HSE06 predicts that monoclinic La6SeS5 (C2/m) has a calculated band gap of 0.00 eV.
r2SCAN gives Mn4As3 (C2/m) an elastic constant (C11) of 137 GPa, an elastic constant (C12) of 37.4 GPa, an elastic constant (C13) of 39.9 GPa, an elastic constant (C22) of 112 GPa, an elastic constant (C23) of 32.8 GPa and an elastic constant (C33) of 123 GPa.
r2SCAN predicts that Cu7Se2S2 (Cmmm) has a states at the Fermi level per eV per atom of its element (Cu 3d) of 0.39, a states at the Fermi level per eV per atom of its element (Se 4p) of 0.92 and a states at the Fermi level per eV per atom of its element (S 3p) of 0.47.
HSE06 predicts that tetragonal UCeBa2O6 (I4/m) has a calculated band gap of 2.69 eV.
r2SCAN predicts that BaNb2O6 (C2221) has an electron density of states mass of 5.4 m_e, an effective density of conduction states at 300 K of 3.2e+20 per cm³, a distance to the next conduction band of 0.00 eV, a hole mass of 6.2 m_e, a hole density of states mass of 7.5 m_e and an effective density of valence states at 300 K of 5.2e+20 per cm³.
r2SCAN predicts that Co2Pt9Zn (P4/mmm) has a formation energy of -0.21 eV/atom.
r2SCAN predicts that orthorhombic SnMgF4 (Cmc21) has a distance to the next valence band of 0.00 eV.
r2SCAN predicts that SrO3 (Aea2) has a gap slope with pressure of 9.6 meV/GPa, a calculated gap slope with log volume of -0.59 eV, a calculated least direct gap slope with log volume of -0.59 eV and a hydrostatic bulk modulus of 61.5 GPa.
r²SCAN+U gives monoclinic bismuth ferrite (BiFeO3) (C2/c) a magnetic moment of 0.00 μB/atom. Experimentally, BiFeO3 (perovskite) has a saturation moment per atom of 0.01 μB (in a saturating field, 5 K, weak ferromagnetism of canted antiferromagnet, epitaxial film, SQUID magnetometry).
r²SCAN+rVV10 gives orthorhombic arsenic monoselenide (AsSe) (P212121) a distance to the next valence band of 0.03 eV.
r²SCAN+rVV10 gives monoclinic C6H3N3O2S (P21/c) a nearest neighbours (C–H) of 1.08 Å, a nearest neighbours (O–N) of 1.23 Å, a nearest neighbours (C–N) of 1.34 Å and a nearest neighbours (N–S) of 1.61 Å.
r²SCAN shifted to the HSE06 gap predicts that monoclinic Ga2Bi2BaO7 (C2) has a refractive index at long wavelengths of 1.93, an electronic permittivity of 3.73, a refractive index at 589 nm of 1.99, a birefringence at long wavelengths of 0.083, a birefringence at 589 nm of 0.098 and a Abbe number of 23.
r2SCAN gives La4RuCd (F-43m) a field gradient Vzz (Ru) of 6.48 ×10²¹ V/m², a field gradient's asymmetry (Ru) of 0.00, a quadrupole coupling size (Ru) of 72.1 MHz, a highest NQR line (Ru) of 21.6 MHz, a field gradient Vzz (Cd) of -0.97 ×10²¹ V/m² and a field gradient's asymmetry (Cd) of 0.00.
r2SCAN gives triclinic C15H15NO6S (P-1) a r2SCAN gap without the coupling of 2.66 eV.
r2SCAN predicts that monoclinic Al2Se4O11 (Pc) has a mean Bader basin volume (Al) of 3.2 Å³, a mean Bader basin volume (Se) of 15.5 Å³ and a mean Bader basin volume (O) of 14.2 Å³.
r2SCAN predicts that tetragonal Cu4Zr (I4/m) has an interband ε2 (0.5 eV) of 35, an interband ε2 (0.75 eV) of 40, an interband ε2 (1 eV) of 41, an interband ε2 (1.25 eV) of 32, an interband ε2 (1.5 eV) of 23 and an interband ε2 (2 eV) of 21.
r²SCAN+rVV10 predicts that K2CaSnSe4 (I-42m) has a formation energy of -1.34 eV/atom.
r²SCAN+rVV10 gives tetragonal ordered ZrGe0.5Si0.5Te (P-4m2) an electrons per atom (filled shells, Zr 4d) of 3.1, a band centre from the Fermi level (filled shells, Zr 4d) of -2.70 eV, an electrons per atom (filled shells, Ge 4s) of 1.3, a band centre from the Fermi level (filled shells, Ge 4s) of -8.89 eV, an electrons per atom (filled shells, Ge 4p) of 2.8 and an electrons per atom (filled shells, Si 3p) of 2.8.
r²SCAN+rVV10 predicts that tetragonal thallium hexachloroosmate (Tl2OsCl6) (I4/mmm) has a largest spin moment within a sphere of 1.14 μB.
r2SCAN predicts that hexagonal Al2Ti6Ge (P-62m) has a log moment slope with log volume of 4.46 and a hydrostatic bulk modulus of 119 GPa.
r2SCAN gives monoclinic GaCuNi (Cm) (remark: metallic, and in good metals electrons carry most of the heat) a bulk over shear modulus of 4.36, a longitudinal sound speed of 4.95 km/s, a transverse sound speed of 2.07 km/s, a mean sound speed of 2.34 km/s, a Debye temperature of 306 K and a minimum lattice thermal conductivity of 0.97 W/(m K).
r2SCAN predicts that ZrOsAs (P-62m) has a field gradient Vzz (Zr) of -4.83 ×10²¹ V/m², a field gradient's asymmetry (Zr) of 0.57, a quadrupole coupling size (Zr) of 20.5 MHz and a highest NQR line (Zr) of 5.84 MHz.
r²SCAN shifted to the HSE06 gap gives monoclinic Os3CaBa2O12 (C2) a refractive index at 589 nm (along b) of 2.15, a refractive index at 589 nm (at 49° from c) of 2.35 and a refractive index at 589 nm (at 18° from a) of 2.64.
r2SCAN predicts that rhombohedral Sn2Co3Hf2 (R3m) has a shear modulus of 80.1 GPa, a Young's modulus of 203 GPa, a Poisson ratio of 0.27, a density of 11.1 g/cm³, a hydrostatic bulk modulus of 147 GPa and a universal anisotropy index of 0.03.